First-principles data

When interstitial B hopping along the Σ5 (310)[001] symmetric tilt grain boundary in RhAl with the CsCl structure is calculated with r²SCAN (remark: not checked against measurements), the energy of the defect at the boundary minus that of the same defect in bulk RhAl is -4.55 eV.

When H2O* → OH* + H* on Ru(10-15) precovered with 0.6 cymene nm⁻² (1.69 nm² cell, cymene: p-cymene) is calculated with harmonic transition-state theory on rev-vdW-DF2 (remark: this method missed its lab check on clean surfaces' barriers; the search may have missed a lower arrangement of the layer; any barrier to entering the layer is left out), the log10 γ (reaction probability per gas-phase collision with the surface, no blocking by the layer, 300 °C) is -0.5.

When Al on Mg's site next to B on Mg's site in MgO (space group Fm-3m) (charge +1, spin 1/2, about Cs symmetry, nucleus: O with 6 Mg at 2.09 to 2.12 Å, 2.99 Å from the atom with the most spin) is calculated with PBEsol on HSE06 geometries, the ¹⁷O Fermi contact term is -16.9 MHz, the electron–nuclear dipolar coupling constant T for ¹⁷O (A∥ = A_iso + 2T) is -0.34 MHz, the ¹⁷O NQCC is 0.39 MHz and the spin density integrated over the atom's Voronoi cell is 0.004 electrons.

We ran DD-r2SCAN on Mg on Ge's site in α-quartz GeO2 (space group P3121) (net spin 1 μB at charge +1 and 0 μB at charge 0) (remark: it has rearranged away from the named sites; the same atoms are lower as another defect) and found that its ΔQ (+1/0) is 2.87 amu^½ Å and its maximum displacement of any atom between the q = +1 and q = 0 geometries is 0.29 Å.

When the Nb_Zr-Y_Zr complex in monoclinic O2Zr (space group P21/c) (charge -1, spin 1/2, about C1 symmetry, nucleus: Y with 7 O at 2.18 to 2.37 Å, part of the defect, 3.33 Å from the atom with the most spin) is calculated with DD-PBE0 on HSE06 geometries, the spin density integrated over the atom's Voronoi cell is 0.000 electrons.

When SiH3SiHSiH3/CoSi(100) (Co/Si termination, Cp precoverage 1.9 nm⁻²) (periodic surface cell of 1.56 square nanometres) is calculated with RPBE//rev-vdW-DF2 (remark: the same calculation in rev-vdW-DF2 missed its lab check on clean surfaces; the clean surface's cell may differ in width), the coverage-induced change in adsorption energy from the clean surface (positive if weaker) is 0.60 eV.

We ran one-shot HSE06 on r2SCAN+rVV10 orbitals and geometries on a free-standing (11-20) film of 7 cation layers cut from hexagonal (P-3m1) La2O3 (indexed on a 3.9 × 3.9 × 6.1 Å cell, bare) (remark: not checked against measurements; the k-mesh can miss a band edge) and found that its electron affinity from the bulk CBM, averaged over both surfaces is -0.33 eV.

We ran r2SCAN with semicore states on an O atom (bonded to 3 In and 1 Zn at 2.00 to 2.20 Å) in a-InZnO (In:Zn = 1:2) (defect-free, melt-quenched sample 4) (remark: such values missed their lab check; a learned potential made the glass; the sign means little, as η is near 1) and found that its C_Q(¹⁷O) is 2.06 MHz.

We ran HSE06 ΔSCF on a Zn atom (bonded to 4 O at 1.96 to 2.13 Å; 4.1 Å from the defect's centre; 1.3 Å into the amorphous Al2O3 from the interface) at C on O's site with added H (charge +7; 2.8 Å into the amorphous InGaZn4O7 from the interface) in a stack of a-Al2O3-coated a-InGaZn4O7 (remark: atoms' shifts narrowly missed their lab check; one small model of the interface; includes a wider rearrangement of the stack; an unsure alignment; atoms move off their sites; includes this model's interface dipole) and found that its ΔBE(Zn 2p) vs. the interior mean of defect-free amorphous InGaZn4O7 is 2.00 eV.

When N at a vacancy of Ir near Ir on Al's site in IrAl (space group Pm-3m) is calculated with r²SCAN (remark: not checked against measurements; may not be converged with the cell's size), the formation energy relative to that of interstitial N next to a vacancy of Al is -0.93 eV.

We ran rev-vdW-DF2 on r2SCAN+rVV10 geometries on the reaction Si-CH3 + CH3OH → Si-OCH3 + CH4 of one molecule with one Si-CH3 bond in hydrogenated amorphous silicon carbide (SiC:H) with 42% H (modelled as Si40C44H60) (at one 1.85 Å bond picked for a low transition state, with the attacked Si bonded to 4 C, and the leaving C to 3 H and 1 Si at angles of 105°, 111° and 116° to the bond) (remark: the same calculation in r2SCAN+rVV10 missed its lab check on reaction energies; the glass is a bond-switching model) and found that its reaction energy ΔE (from the isolated molecule and bare glass, byproduct released as gas, negative if favorable) is -1.19 eV.

When the bimolecular gas-phase exchange RuH(O)F3 + BH3 → RuH2(O)F2 + BH2F is calculated with transition-state theory with Eckart tunneling on ωB97M-V//ωB97X-D3(BJ) (remark: not checked against measurements; a species has a lower, rearranged form; overstated, as the saddle lies below the reactants), the log₁₀ of the rate coefficient in cm³ molecule⁻¹ s⁻¹ at 100 °C in the high-pressure limit is -11.4, the log₁₀ of the rate coefficient in cm³ molecule⁻¹ s⁻¹ at 200 °C in the high-pressure limit is -11.7, the log₁₀ of the rate coefficient in cm³ molecule⁻¹ s⁻¹ at 300 °C in the high-pressure limit is -11.8 and the log₁₀ of the rate coefficient in cm³ molecule⁻¹ s⁻¹ at 400 °C in the high-pressure limit is -11.9.

When a bilayer of α-In2Se3-type In2S3 (fourfold side up) on α-In2Se3-type In2S3 (fourfold side down) with its upper layer shifted 5/12 of the cell's long diagonal from AbBcA AcBbA stacking (at -2% biaxial strain, sites lettered from the bottom, anions in capitals, AbBcA BaCcB is at 1/3) is calculated with r2SCAN+rVV10 (remark: not checked against measurements; a layer's own planes slip at some shifts, so it may keep its form only by symmetry), the energy difference relative to the AbBcA BaCcB stacking configuration is 8.99 meV per unit cell, the interlayer separation measured between the facing planes of atoms is 3.081 Å and the electrostatic potential of the top vacuum region relative to the bottom one is 4.7 mV.

We ran RPBE//r2SCAN+rVV10 on the ligand transfer Cl* + HI → I* + HCl, which hands I to a top La atom (originally bonded to 8 Cl) on LaCl3(10-10) facet (in-plane supercell area: 1.96 nm2) (remark: r2SCAN+rVV10 missed its lab check on barriers; a lower path may exist; the saddle covers only part of the step; the saddle may be that of another motion) and found that its barrier height measured from the adsorbed state is 0.54 eV, its relative energy of the transition state, with the separated reactants as zero is 0.59 eV, its reverse activation energy from the adsorbed products is 0.20 eV and its effective activation energy E_a,eff (largest uphill climb from any state to a later one, desorption included) is 0.59 eV.

We ran rev-vdW-DF2 on CH2OH adsorbed on Mo(110) precovered with 1.7 C6H6 per nm² (1.75 nm² cell) (remark: this method missed its lab check on clean surfaces) and found that its reaction energy to form it from the gases CH4, H2O and H2 is 0.55 eV.

When an O atom (bonded to 3 In and 1 Ga; 2.37 Å from the defect) at an O vacancy holding one H (charge -1; as H on metal; the missing O was bonded to 2 In and 1 Ga; nearest metals Ga at 1.6 Å, In at 1.6 Å, In at 2.8 Å, Ga at 3.2 Å and Zn at 3.5 Å) in amorphous oxide with a metal composition of In:Ga:Zn = 2:1:2 is calculated with r²SCAN (remark: such values missed their lab check; a learned potential made the glass; it may ionize in a larger cell; metals trap two of the electrons, and in HSE06 such forms are almost never as stable as charge +1), the C_Q(¹⁷O) is -1.21 MHz and the electric field gradient asymmetry parameter is 0.45.